Computed values

Crystal	Symmetry	Case	Theory	Remark	Net spin moment of the cell [μB]	Largest spin moment on one atom [μB]
Sr$_{3}$CdIrO$_{6}$	R-3c, rhombohedral	Ga on the Ir site (Ga$_\text{Ir}$), 1 in every 4 substituted	r2SCAN meta-GGA	-	3.999	0.581
wurtzite MgTe	P63mc	I substituting for Te, under -0.5% of biaxial strain in the (0001) plane, 1 in 18	PBE+D3	doubtful	0.286	0.027
Al6P2AsSb3	Pmm2	Cd substituting for Al (site 5 of 6), 1 in 24	DFT (PBE)	doubtful	0.144	0.035
GeSi3	R3m	neutral Ge vacancy, under +1.5% of biaxial strain in the (0001) plane ({111} on the underlying cubic axes), 28-atom cell	vdW-DF-cx	doubtful	0.204	0.089
SnSiO$_{4}$	P-42$_{1}$m, tetragonal	Nb on the Sn site (Nb$_\text{Sn}$), 1 in every 4 substituted	revTPSS	-	1	0.748
Cd2SSe	R3m	P substituting for Se (site 2 of 2), 12.5% P	HSE06 hybrid DFT	doubtful: a missing or small moment may come from starting with too little spin, or none	0.000	0.000
LiBr	I4/mmm	neutral Br vacancy, under +2% of biaxial strain in the (001) plane, 32-atom cell	DFT (PBE)	-	1	0.014
RbKAl$_{2}$F$_{8}$	Cmmm, orthorhombic	neutral F-site vacancy (V$_\text{F}$) (site 3 of 3), 24-atom host supercell	DFT (PBEsol)	-	1	0.150
Mg$_{2}$Zn$_{3}$S$_{4}$Se	Cm, monoclinic	neutral Mg-site vacancy (V$_\text{Mg}$) (next to 3 S and 1 Se), 30-atom host supercell	r²SCAN+D4	doubtful: the moment doesn't fit the electron count, so bands are partly filled on this k-mesh	1.164	0.218
ScGaAl$_{2}$N$_{4}$	Pm, monoclinic	neutral N-site vacancy (V$_\text{N}$) (next to 1 Al, 1 Ga and 2 Sc), +3% biaxial strain in the (010) plane ({11-20} of the parent hexagonal lattice), 32-atom supercell	DFT (PBEsol)	-	1	0.086
Al4N3P	Pm	Si substituting for N (site 1 of 3), under +1.5% of biaxial strain in the (001) plane (on the ordered crystal's own axes), 1 in 12	DFT (PBE)	doubtful: the moment doesn't fit the electron count, so bands are partly filled on this k-mesh	0.623	0.076
SiGe	P-6m2	Mn substituting for Si, 1 in 18	RPBE	-	3	3.240
reidite (zirconium silicate)	I4$_{1}$/a, tetragonal	N on the O site (N$_\text{O}$), 6.25% N-doped	r2SCAN meta-GGA	-	1	0.536
Suzuki-type Na$_{6}$CdCl$_{8}$	-	neutral Cd antisite on the Na site (Cd$_\text{Na}$), 30-atom host supercell	DFT (PBE)	doubtful: the moment doesn't fit the electron count, so bands are partly filled on this k-mesh	0.890	0.313
Sc$_{3}$AlN$_{4}$	I4/mmm, tetragonal	neutral N-site vacancy (V$_\text{N}$) (next to 1 Al and 5 Sc), 32-atom host supercell	r2SCAN meta-GGA	doubtful	0.172	0.012
Ge$_{2}$SiN$_{4}$	I-42d, tetragonal	In on the Si site (In$_\text{Si}$), 1 in every 4 substituted	r2SCAN meta-GGA	-	0.999	0.090
cubic SrTiO3	Pm-3m	Fe substituting for Ti, 1 in 8	mBJ	-	2	1.550
SnSe$_{2}$O$_{6}$	Pa-3, cubic	Al on the Sn site (Al$_\text{Sn}$), 1 in every 4 substituted	DFT (PBEsol)	-	0.999	0.079
SnS$_{2}$ (tin disulfide)	-	As on the S site (As$_\text{S}$) in a sheet, 1 in every 24 substituted	PBE+D3(BJ)	-	1	0.204
GeSe	-	Al substituting for Ge in a sheet, 12.5% Al	DFT (PBEsol)	doubtful	0.108	0.014
InPS4	I-4	neutral H interstitial, 30-atom cell	DFT-LDA	doubtful	0.000	0.000
InGa$_{3}$S$_{4}$	P3m1, trigonal	As on the S site (As$_\text{S}$) (site 2 of 4), 1 in every 16 substituted	r²SCAN+D3(BJ)	doubtful: the moment doesn't fit the electron count, so bands are partly filled on this k-mesh	0.779	0.133
Ca$_{3}$BAsO$_{3}$	P6$_{3}$/mmc, hexagonal	neutral Ca-site vacancy (V$_\text{Ca}$) (6-fold site), 48-atom host supercell	vdW-DF	doubtful: the moment doesn't fit the electron count, so bands are partly filled on this k-mesh	1.058	0.176
2H-aluminum nitride	-	C on the N site (C$_\text{N}$), 25% C-doped, under -0.5% (0001) epitaxial strain	DFT (PBEsol)	doubtful	0.210	0.099